Calculated properties

Q: What does r2SCAN give for Ag2MgSe2 [No. 164]?
A: The electronic permittivity by r2SCAN is 8.84.

Q: What does r2SCAN give for Cu4TiTe4 [No. 215]?
A: The electronic permittivity by r2SCAN is 11.53.

Q: What does r2SCAN give for RaC4O4 [No. 88]?
A: The electronic permittivity by r2SCAN is 3.16.

Q: What does r2SCAN give for BaSbSe2I [P212121]?
A: The electronic permittivity by r2SCAN is 6.67.

Task: estimate the r2SCAN result for RbNa2CuO2 [I4/mmm].
Answer: electronic permittivity by r2SCAN 3.34

Task: estimate the r2SCAN result for K2NbO3(OH) [No. 6].
Answer: electronic permittivity by r2SCAN 3.67

Task: estimate the r2SCAN result for PbSb2O6-type CaSb2O6 [P-31m].
Answer: electronic permittivity by r2SCAN 3.36

Q: What does r2SCAN give for Ba3SnS4 [No. 160]?
A: The electronic permittivity by r2SCAN is 5.25.

Task: estimate the r2SCAN result for calcium magnesium nitride (CaMg2N2) [No. 164].
Answer: electronic permittivity by r2SCAN 5.18

Task: estimate the r2SCAN result for Cs2AlBS4 [No. 70].
Answer: electronic permittivity by r2SCAN 3.51

Q: What does r2SCAN give for Tl2CaO2 [No. 166]?
A: The electronic permittivity by r2SCAN is 6.70.

Q: What does r2SCAN give for Na3AlSb2 [No. 72]?
A: The electronic permittivity by r2SCAN is 8.11.